Simulation summary

compound  space group  theory  result
Rh2O3(II)-type ferric oxide  -  r2SCAN+U  average Bader volume of Fe 7.7 Å^3; average Bader volume of O 11.3 Å^3
Au3Al2  Pnma  DFT (r2SCAN)  ρλ along the worst axis 21.8 ×10⁻¹⁶ Ω m²